Calculated properties

| Formula | Symmetry | System | Functional | Remark | Result |
|---|---|---|---|---|---|
| Mg$_{2}$Pb$_{2}$S$_{5}$Sn(11$\bar{2}$0) surface | R3m | 3.9 Å film | HISS | - | CBM depth below vacuum 2.5 eV |
| D022 Al$_{3}$V | - | rhenium dopant on a vanadium site, 1 in 9 | r2SCAN | - | density of states within about 0.4 eV of the Fermi energy 0.288 states/eV per atom |
| IrKSe$_{2}$ | R$\bar{3}$m | - | N12-SX | - | calculated lowest direct bandgap 2.200 eV; hole effective mass (harmonic mean over directions) 0.836 m_e |
| 1T-Te$_{2}$Zr | - | silver dopant on a zirconium site, 1 in 9 | optB88-vdW | - | density of states within about 0.4 eV of the Fermi energy 0.423 states/eV per atom |
| ClH$_{2}$LiO | Pmma | fluorine dopant on an oxygen site, 1 in 8 | SevenNet-l3i5 (machine-learned potential) | doubtful: the cell's symmetry or starting geometry may have kept it from a lower structure | energy of substitution 1.6 eV |
| Mn$_{5}$Si$_{3}$ | P6$_{3}$/mcm | cobalt dopant on a manganese site (15-fold site), 1 in 20 | r2SCAN | - | density of states within about 0.4 eV of the Fermi energy 0.583 states/eV per atom; spin polarisation in the vicinity of the Fermi level 2.46 %; largest local spin magnetic moment μ$_{spin}$ 2.996 μB |
| ScInGaN3 | P3m1 | neutral Sc vacancy (site 1 of 2), 36-atom cell, from the pure elements | PBEsol | - | E$_{f}$ 10.0 eV |
| AuInScZn(110) surface | F$\bar{4}$3m | 4.7 Å film | HSE06 | - | calculated E$_{gap}$ 0.0 eV |
| AlPtRuZn | F$\bar{4}$3m | - | PET-MAD-S 1.6 (machine-learned potential) | - | Hill-averaged shear modulus G$_{H}$ 103.3 GPa; isotropic Young's modulus in the Voigt–Reuss–Hill (VRH) scheme 263.1 GPa; single-crystal elastic constant C11 317.4 GPa; single-crystal elastic constant C12 131.2 GPa; single-crystal elastic constant C44 110.8 GPa; Poisson's ratio from the Hill-averaged bulk and shear moduli 0.273 |
| SrLaSi4 | I-4m2 | (100) surface, 4.4 Å film | MACE-MPA-0 (machine-learned potential) | - | surface formation energy 0.9 J/m2 |
| MgRh$_{2}$Ta | I4/mmm | neutral magnesium vacancy defect, 32-atom cell, from the pure elements | PBEsol | - | E$_{f}$ 2.1 eV |
| Rh$_{2}$SnY | I4/mmm | gallium dopant on a tin site, 1 in 8 | HSE06 | doubtful: it includes the strain energy of another functional's geometry | energy of substitution 0.1 eV |
| IrNaO$_{6}$Pb$_{2}$ | R3 | neutral antisite lead on the sodium sublattice, 40-atom cell | r2SCAN+SOC | - | density of states within about 0.4 eV of the Fermi energy 0.334 states/eV per atom |
| Hg2SSe | I-42d | - | Stillinger-Weber (force field) | - | Hill-averaged shear modulus G$_{H}$ 21.31 GPa; isotropic Young's modulus in the Voigt–Reuss–Hill (VRH) scheme 57.10 GPa; single-crystal elastic constant C11 80.66 GPa; single-crystal elastic constant C12 48.63 GPa; single-crystal elastic constant C13 48.75 GPa; single-crystal elastic constant C33 80.75 GPa |
| HfTiSSe3 | C2/m | sheet, 2 layers | r2SCAN+D3(BJ) | - | CBM depth below vacuum 5.5 eV |
| Fe$_{3}$Ga$_{2}$(11$\bar{2}$0) surface | R$\bar{3}$m | 8.1 Å film | LDA | - | density of states within about 0.2 eV of the Fermi energy 0.986 states/eV per atom; spin polarisation in the vicinity of the Fermi level -40.32 %; largest local spin magnetic moment μ$_{spin}$ 2.303 μB |